Simulation summary

SnNa₂STe₂ [P3m1]
functional: hybrid DFT (HSE06)
heat of formation: -0.55 eV/atom

CaNaAs [F4̄3m]
functional: DFT (r2SCAN)
heat of formation: -1.05 eV/atom

Pd₅Mg [Cmmm]
functional: PET-MAD-S 1.6 (machine-learned potential)
heat of formation: -0.34 eV/atom

Ca2ZnH3O3F3 [Cm]
functional: WC
remark: doubtful: it includes the strain energy of another functional's geometry
heat of formation: -2.34 eV/atom

Li₂RbCsS₂ [P4mm]
functional: DFT-PBEsol
heat of formation: -1.24 eV/atom

BeCu2SnTe4 [I-4]
functional: r2SCAN+SOC
remark: doubtful: it includes the strain energy of another functional's geometry
heat of formation: -0.24 eV/atom

MoCr₂Si [Ama2]
functional: DFT (LDA)
heat of formation: -0.33 eV/atom

TaScSr₂O₆ [I4/m]
functional: DFT-PBEsol
heat of formation: -3.29 eV/atom

MgCd3Zn2O6 [P3m1]
functional: DFT (r2SCAN)
heat of formation: -1.56 eV/atom

Cd₄ZnBeTe₆ [Cm]
functional: MS0
heat of formation: -0.44 eV/atom

Ge₃Ga₃Sb₃Se₂S [P31m]
functional: SevenNet-0+D3(BJ) (machine-learned potential)
heat of formation: -0.27 eV/atom

AlAu₂Zn [Cm]
functional: DFT (LDA)
remark: doubtful: it includes the strain energy of another functional's geometry
heat of formation: -0.31 eV/atom